Simulation summary

[r2SCAN on r2SCAN+rVV10 geometries] free-standing HfO₂ slab (parent phase: polar orthorhombic Pca21, orientation: (001), cation layers: 6), polar c axis, 1×2 supercell, 1 F⁻ adsorbed on the positive surface and as many O replaced by F on the negative surface per 52 Å² cell (remark: not checked against measurements; includes the effect of the field from its faces' net charge): slab excess energy over the bulk crystal and isolated HF and H₂O at 0 K, divided by the combined area of both faces = 1.576 J/m2, energy above the monoclinic bulk (space group P21/c), with HF and H₂O referenced to the free molecules at 0 K = 491.2 meV per cation
[r2SCAN+rVV10] a free-standing (110) film of 3 cation layers cut from tetragonal (P42/nmc) Hf0.5Zr0.5O2, indexed on a 3.6 × 3.6 × 5.2 Å cell, Hf and Zr in alternate planes, bare (remark: not checked against measurements; the film left that phase as it relaxed, and what it became depends on the search): surface excess energy per unit area relative to the parent crystal, averaged over both sides = 1.652 J/m2, relative energy ΔE referenced to monoclinic P21/c bulk = 996.2 meV per cation, absolute electrostatic potential energy difference between the vacuum regions on either side of the slab = 0.01 eV
[one-shot HSE06 on r2SCAN+rVV10 orbitals and geometries] free-standing ZrO₂ slab (parent phase: polar orthorhombic Pca21, orientation: (101), cation layers: 8), polar direction c, strained -1.5% along both in-plane directions, no surface passivation, sides designated by the polarization of the bulk-truncated slab (remark: not checked against measurements; the film left that phase as it relaxed, and what it became depends on the search): (E_slab − N·E_bulk)/(2A), with E_bulk at the same strain as the slab = 1.704 J/m2, energy difference ΔE relative to the undeformed monoclinic (P21/c) bulk crystal = 556.5 meV per cation